First-principles data

Formula  Symmetry  Functional  Result
YMg14Cu  No. 187  DFT (r2SCAN)  states at the Fermi level per eV per atom of its element (Y 4d) 2.08; states at the Fermi level per eV per atom of its element (Cu 3d) 0.057
SrRu2O8  No. 15  DFT (r2SCAN)  states at the Fermi level per eV per atom of its element (Sr 4d) 0.077; states at the Fermi level per eV per atom of its element (Ru 4d) 1.07; states at the Fermi level per eV per atom of its element (O 2p) 0.43
Eu2CoAl4Ge2  I4/mmm  DFT (r2SCAN)  states at the Fermi level per eV per atom of its element (Eu 5d) 0.55; states at the Fermi level per eV per atom of its element (Eu 4f) 0.77; states at the Fermi level per eV per atom of its element (Co 3d) 0.30; states at the Fermi level per eV per atom of its element (Al 3p) 0.25; states at the Fermi level per eV per atom of its element (Ge 4s) 0.011; states at the Fermi level per eV per atom of its element (Ge 4p) 0.28
La6Sb3As2Te  No. 12  r²SCAN+rVV10  states at the Fermi level per eV per atom of its element (Te 5s) 0.001; states at the Fermi level per eV per atom of its element (Te 5p) 0.040
La6Rh3Sn  P21/m  DFT (r2SCAN)  states at the Fermi level per eV per atom of its element (La 5d) 0.82; states at the Fermi level per eV per atom of its element (La 4f) 0.073; states at the Fermi level per eV per atom of its element (Rh 4d) 0.11; states at the Fermi level per eV per atom of its element (Sn 5s) 0.014; states at the Fermi level per eV per atom of its element (Sn 5p) 0.36
VFe2Pt8  No. 12  DFT (r2SCAN)  states at the Fermi level per eV per atom of its element (V 3d) 1.35; states at the Fermi level per eV per atom of its element (Fe 3d) 0.66; states at the Fermi level per eV per atom of its element (Pt 5d) 0.57
Zr6SiAs2  No. 189  DFT (r2SCAN)  states at the Fermi level per eV per atom of its element (Zr 4d) 0.37; states at the Fermi level per eV per atom of its element (Si 3p) 0.044; states at the Fermi level per eV per atom of its element (As 4s) 0.002; states at the Fermi level per eV per atom of its element (As 4p) 0.043
BaMgAgBi2  I-4m2  r²SCAN+rVV10  states at the Fermi level per eV per atom of its element (Ba 5d) 0.23; states at the Fermi level per eV per atom of its element (Ag 4d) 0.10; states at the Fermi level per eV per atom of its element (Bi 6s) 0.015; states at the Fermi level per eV per atom of its element (Bi 6p) 0.72
V2W3Cr4  No. 164  DFT (r2SCAN)  states at the Fermi level per eV per atom of its element (V 3d) 0.50; states at the Fermi level per eV per atom of its element (W 5d) 0.29; states at the Fermi level per eV per atom of its element (Cr 3d) 0.42
Sc2Tl  No. 194  DFT (r2SCAN)  states at the Fermi level per eV per atom of its element (Sc 3d) 0.56; states at the Fermi level per eV per atom of its element (Tl 6s) 0.002; states at the Fermi level per eV per atom of its element (Tl 6p) 0.079
SrLa2Mn2O7  No. 139  r²SCAN+U  states at the Fermi level per eV per atom of its element (Sr 4d) 0.002; states at the Fermi level per eV per atom of its element (La 5d) 0.006; states at the Fermi level per eV per atom of its element (La 4f) 0.004; states at the Fermi level per eV per atom of its element (Mn 3d) 0.24; states at the Fermi level per eV per atom of its element (O 2p) 0.057
Ac3SiSe2  No. 71  r²SCAN+rVV10  states at the Fermi level per eV per atom of its element (Ac 6d) 0.46; states at the Fermi level per eV per atom of its element (Ac 5f) 0.067; states at the Fermi level per eV per atom of its element (Si 3p) 0.14; states at the Fermi level per eV per atom of its element (Se 4p) 0.041